Computed values

With r²SCAN, we obtain for a (10-10)-oriented surface of AlPd3Sc2 (P-3m1, No. 164) (film thickness 7.8 Å) a surface energy of 1.5 J/m2.
With r²SCAN, we obtain for Cd on the Li site (Cd_Li) (site 2 of 2) in Br6CsLi2Y (P1, No. 1) (on 1 of 6 sublattice sites) a net spin moment of the cell of 1 μB and a largest spin moment on one atom of 0.400 μB.